the gas-phase protolysis Sc(Me-amd)3 + H2O2 → Sc(Me-amd)2(OOH) + HMe-amd, HMe-amd: N,N'-dimethylacetamidine, Me-amd: N,N'-dimethylacetamidinate
functional: PBE0-D3(BJ)//ωB97X-D3(BJ)
remark: the same calculation in ωB97M-V missed its lab check on activation energies; the saddle lies below the separated products
enthalpy of activation at 298 K (singlet pathway, from separated reactants): -57.4 kJ/mol

the gas-phase abstraction Sn(CH3)4 + OH → Sn(CH2)(CH3)3 + H2O
functional: CCSD(T)//ωB97X-D3(BJ)
remark: the same calculation in ωB97M-V missed its lab check on activation energies; its basis overbinds saddles with such heavy atoms, so the barrier is probably too low
ΔH‡(298 K) relative to separated reactants on the doublet surface: 4.5 kJ/mol

gas-phase abstraction Al(CH₃CH(CH₃)O)(CH₃)₂ + O -> Al(CH₃CH(CH₂)O)(CH₃)₂ + OH
functional: PW6B95-D3(BJ)//ωB97X-D3(BJ)
remark: the same calculation in ωB97M-V missed its lab check on activation energies; the saddle lies below the separated products
activation enthalpy at 298 K relative to the separated reactants on the triplet surface: -145.9 kJ/mol

gas-phase reaction CH3CH2N(CH3)CH3 → HN(CH3)2 + C2H4
functional: CCSD(T)//PBE0-D3(BJ)
remark: the same calculation in ωB97M-V missed its lab check on main-group barriers
ΔH‡(298 K), single step: 268.4 kJ/mol